DFT results

crystal, method, net energy change on hopping [eV]
Si hopping along Si³⁺-O-Si⁴⁺ in amorphous SiO2 with an oxygen vacancy (across 4: Si-O-Si 119°), "HSE06 (VASP, on a learned potential's structure, mesh: 2)", -0.430
"P migration along Si²⁺-O-Si⁴⁺ at the Si(001)/SiO₂ interface in charge state +1 (model B, across site 27, Si-O-Si angle 157°)", HSE06 hybrid DFT, 0.580
"atom of oxygen moving along Si(0)–Si(II)–O at the model B (001) Si–SiO₂ interface (entry 30, 2.37 Å Si–Si bond, 143° Si–O–Si angle) strained by +3.0%", HSE06 hybrid DFT, 5.46
"B hopping along Si³⁺-O-Si⁴⁺ at a thick rough Si(001)/SiO2 interface, model C (across 4: Si-O-Si 128°)", PET-MAD (a learned potential), -0.380